First-principles data

orthorhombic ordered In0.2Ga0.8N (space group Imm2, orthorhombic)
functional: PBEsol
mean electron effective mass: 0.12 m_e

K2GeClBr3 (space group Immm)
functional: HSE06
remark: without LO-TO splitting
highest zone-center phonon frequency: 130 cm-1